* Si(100)-(2×1), with one H on each dimer atom versus amorphous SiO2 with 4.1 OH per nm², initial uptake of HfCl4 after the inhibitor acetic acid (100 Pa; a layer with a one-molecule gap in each cell wherever it stays), precursor at 10 Pa: transition-state theory on rev-vdW-DF2//r2SCAN+rVV10 (no better than guessing on published processes) (remark: this method missed its lab check on sticking probabilities; first steps on ideal surfaces, not a film's selectivity; one patch of a glass that a learned potential made; the limits are for a further step that takes 1 s or no time; the slab has a lower form; this approach missed its lab check on selectivity; uptake on SiO2 may be too low) log10(uptake rate on H-terminated Si / uptake rate on SiO2) at 150 °C (lower bound) -18.4, upper limit on the base-10 logarithm of the ratio of precursor uptake rates on hydrogen-passivated silicon versus SiO2 at 150 °C -12.1